First-principles data

We ran PBEsol on Ge2STe (010) (space group P21/m, #11) (6.0 Å slab) and found that its electron affinity χ is 4.24 eV. We ran optB88-vdW on rock-salt InAs (space group Fm-3m) (remark: doubtful) and found that its density of states within about 0.4 eV of the Fermi energy is 0.456 states/eV per atom. We ran PBEsol on Sn substituting for Zn (site 3 of 5) in Zn15In (space group P-6m2) (1 in 45) and found that its density of states within about 0.4 eV of the Fermi energy is 0.240 states/eV per atom. We ran r2SCAN on Ni5Co4 (001) (space group I4/mmm, #139) (3.5 Å slab) and found that its γ_surf is 2.45 J/m2. We ran LDA on the (001) surface of CsBH4 (space group F-43m) (7.2 Å film) (remark: doubtful: it includes the strain energy of another functional's geometry) and found that its γ_surf is 0.13 J/m2. When the (110) surface of Cs2MnBr6 (space group Fm-3m) (11.2 Å film) is calculated with PET-OMat-S (machine-learned potential), the γ_surf is 0.06 J/m2. We ran r2SCAN+rVV10 on lutetium on the strontium site in NiIrSr2O6 (space group I4/m, #87) (1-in-8 replacement) and found that its total magnetic moment per cell is 19 μB and its maximum local spin moment is 1.747 μB. When a neutral Mg vacancy in MgTi2C (space group P63/mmc) (32-atom cell, from the pure elements) is calculated with r2SCAN, the formation enthalpy is 1.84 eV. When neutral interstitial nitrogen in InPd6Sb (space group P-6m2, #187) (24-atom supercell) is calculated with HSEsol, the density of states within about 0.4 eV of the Fermi energy is 0.301 states/eV per atom. We ran SevenNet-l3i5 (machine-learned potential) on MnSn2Te4 (100) (space group C2/m, #12) (13.5 Å slab) and found that its γ_surf is 0.18 J/m2. We ran r2SCAN on cubic Ca2Sn (space group Fm-3m) and found that its volume is 35.8 Å3/atom. We ran HSE06 on tellurium on the phosphorus site in Sr4PSe2 (space group Cmcm, #63) (1-in-6 replacement) and found that its density of states within about 0.4 eV of the Fermi energy is 0.366 states/eV per atom. We ran vdW-DF3-opt2 on a (0001) film of Pt3Au2 (about 12 Å thick ({111} on the underlying cubic axes), with Pd for the outermost Pt) (remark: doubtful) and found that its E_vac − EF is 5.65 eV. We ran HSE12s on the (100) surface of V3Ru5 (space group Pbam) (13.0 Å film) and found that its density of states within about 0.2 eV of the Fermi energy is 0.361 states/eV per atom. We ran HSE06 on Pd18Ta2CdMg3 (space group I4mm, #107) (remark: doubtful: it includes the strain energy of another functional's geometry) and found that its mixing enthalpy with respect to P4/mmm Mg2TaPd9 and P4/mmm Cd2TaPd9 is 0.052 meV atom⁻¹. We ran HSE06 on Co2Fe3CrY2C2 (space group Fmmm, #69) (remark: doubtful: the cell isn't fully relaxed) and found that its volume is 13.7 Å3/atom. We ran PBEsol on InBP2 (space group P3m1) and found that its elastic Debye temperature θD is 371.0 K. When osmium on the iron site in Ga2Pt4FeMn (space group P4/mmm, #123) (1-in-4 replacement) is calculated with PBEsol, the ΔE_sub is 1.74 eV. When CuBaSbSe3 (010) (space group P21/m, #11) (6.2 Å slab) is calculated with HISS, the electron affinity χ is 3.34 eV. When HfSn2SiO6 (space group R3, #146) is calculated with TASK, the calculated largest eigenvalue gap in the neighborhood of the Fermi level is 3.549 eV and the calculated gap between the highest occupied and lowest unoccupied levels is 3.549 eV. When Sn3Be4Li8Ge (space group P-43m, #215) is calculated with MACE-MPA-0 (machine-learned potential), the volume is 13.9 Å3/atom. When Pt4Pd4Si3Ge (space group I4mm, #107) is calculated with HSE06, the volume is 15.1 Å3/atom. We ran rVV10 on a neutral missing scandium atom (15-fold site) in Sc5Si3 (space group P63/mcm, #193) (supercell of 32 atoms, under silicon-rich conditions) (remark: doubtful: it includes the strain energy of another functional's geometry) and found that its formation enthalpy is 2.16 eV. We ran PBEsol on CuAg4 (110) (space group P4/mmm, #123) (6.1 Å slab) and found that its E_vac − EF is 4.47 eV.